Computed values

Dy2Pd2In in P4/mbm
functional: DFT-r2SCAN
London penetration depth without defects in r2SCAN, with any correction for spin-orbit coupling: 62 nm
coherence length without defects in r2SCAN, with any correction for spin-orbit coupling: 3855 nm
product of λ and the phonons' mean square energy in r2SCAN, with any correction for spin-orbit coupling: 45 meV²
logarithmic mean energy of the phonons that couple: 9.4 meV

tetragonal Sc2Zn in I4/mmm
functional: DFT-r2SCAN
London penetration depth without defects in r2SCAN, with any correction for spin-orbit coupling: 82 nm
coherence length without defects in r2SCAN, with any correction for spin-orbit coupling: 620 nm
product of λ and the phonons' mean square energy: 138.5 meV²
logarithmic mean energy of the phonons that couple in r2SCAN, with any correction for spin-orbit coupling: 15.2 meV

hexagonal InZr4N3 in P63/mmc
functional: DFT-r2SCAN
London penetration depth without defects in r2SCAN, with any correction for spin-orbit coupling: 93 nm
coherence length without defects in r2SCAN, with any correction for spin-orbit coupling: 1928 nm
product of λ and the phonons' mean square energy in r2SCAN, with any correction for spin-orbit coupling: 513 meV²
logarithmic mean energy of the phonons that couple in r2SCAN, with any correction for spin-orbit coupling: 27.6 meV

hexagonal Zr3Mo3P2N in P-62m
functional: DFT-r2SCAN
London penetration depth without defects in r2SCAN, with any correction for spin-orbit coupling: 105 nm
coherence length without defects in r2SCAN, with any correction for spin-orbit coupling: 407 nm
product of λ and the phonons' mean square energy in r2SCAN, with any correction for spin-orbit coupling: 253 meV²
logarithmic mean energy of the phonons that couple in r2SCAN, with any correction for spin-orbit coupling: 20.6 meV

hexagonal Sc3PdAl3Si2 in P-62m
functional: DFT-r2SCAN
London penetration depth without defects in r2SCAN, with any correction for spin-orbit coupling: 74 nm
coherence length without defects in r2SCAN, with any correction for spin-orbit coupling: 867 nm
product of λ and the phonons' mean square energy in r2SCAN, with any correction for spin-orbit coupling: 327 meV²
logarithmic mean energy of the phonons that couple in r2SCAN, with any correction for spin-orbit coupling: 24.5 meV

monoclinic Zr2NbC2 in C2/m
functional: DFT-r2SCAN
London penetration depth without defects in r2SCAN, with any correction for spin-orbit coupling: 71 nm
coherence length without defects in r2SCAN, with any correction for spin-orbit coupling: 554 nm
product of λ and the phonons' mean square energy in r2SCAN, with any correction for spin-orbit coupling: 593 meV²
logarithmic mean energy of the phonons that couple in r2SCAN, with any correction for spin-orbit coupling: 26.2 meV

Sc5S6 in C2/m
functional: DFT-r2SCAN
London penetration depth without defects in r2SCAN, with any correction for spin-orbit coupling: 55 nm
coherence length without defects in r2SCAN, with any correction for spin-orbit coupling: 1806 nm
product of λ and the phonons' mean square energy in r2SCAN, with any correction for spin-orbit coupling: 277 meV²
logarithmic mean energy of the phonons that couple: 24.2 meV

MnP-type palladium monosilicide in Pnma
functional: DFT-r2SCAN
London penetration depth without defects in r2SCAN, with any correction for spin-orbit coupling: 42 nm
coherence length without defects in r2SCAN, with any correction for spin-orbit coupling: 6072 nm
product of λ and the phonons' mean square energy in r2SCAN, with any correction for spin-orbit coupling: 178 meV²
logarithmic mean energy of the phonons that couple in r2SCAN, with any correction for spin-orbit coupling: 16.9 meV

Sc4S3 in Cmmm
functional: DFT-r2SCAN
London penetration depth without defects in r2SCAN, with any correction for spin-orbit coupling: 79 nm
coherence length without defects: 2585 nm
product of λ and the phonons' mean square energy in r2SCAN, with any correction for spin-orbit coupling: 220 meV²
logarithmic mean energy of the phonons that couple in r2SCAN, with any correction for spin-orbit coupling: 20.9 meV

tetragonal Rh3Cu in I4/mmm
functional: DFT-r2SCAN
London penetration depth without defects in r2SCAN, with any correction for spin-orbit coupling: 40 nm
coherence length without defects in r2SCAN, with any correction for spin-orbit coupling: 3362 nm
product of λ and the phonons' mean square energy in r2SCAN, with any correction for spin-orbit coupling: 154 meV²
logarithmic mean energy of the phonons that couple: 19.6 meV

SrGa3Ge in I4mm
functional: DFT-r2SCAN
London penetration depth without defects in r2SCAN, with any correction for spin-orbit coupling: 46 nm
coherence length without defects in r2SCAN, with any correction for spin-orbit coupling: 1349 nm
product of λ and the phonons' mean square energy in r2SCAN, with any correction for spin-orbit coupling: 96 meV²
logarithmic mean energy of the phonons that couple in r2SCAN, with any correction for spin-orbit coupling: 10.3 meV

trigonal MoAlSi in P3212
functional: DFT-r2SCAN
London penetration depth without defects in r2SCAN, with any correction for spin-orbit coupling: 78 nm
coherence length without defects: 558 nm
product of λ and the phonons' mean square energy in r2SCAN, with any correction for spin-orbit coupling: 385 meV²
logarithmic mean energy of the phonons that couple in r2SCAN, with any correction for spin-orbit coupling: 26.9 meV